r2SCAN+U run on Ba3Ti4O9(201) slab (C2, #5) (remark: with the H2O split) finished: adsorption energy of H2O at a cation site = -1.32 eV, adsorption energy difference (H2O minus NH3) at a metal or metalloid cation site = -0.49 eV
r2SCAN+U run on hexagonal LiMnBO3(10-11) slab finished: adsorption energy of H2O at a cation site = -1.13 eV, adsorption energy of NH3 at a cation site = -1.18 eV, adsorption energy difference (H2O minus NH3) at a metal or metalloid cation site = 0.05 eV